the reaction Ru(C6H6)(chd)* → Ru(C6H6)* + chd* on Ru(0001), chd: 1,3-cyclohexadiene by RPBE//rev-vdW-DF2 (remark: the path may rise further; only an estimate, as no saddle converged; the reactant is unbound in this method, so this means little) → intrinsic activation energy of the surface step, from the adsorbed reactant 1.70 eV
the reaction CH3I* → CH3* + I* on Mo(110) by RPBE//rev-vdW-DF2 → intrinsic activation energy of the surface step, from the adsorbed reactant 0.33 eV, ETS relative to the gas-phase reactant -0.25 eV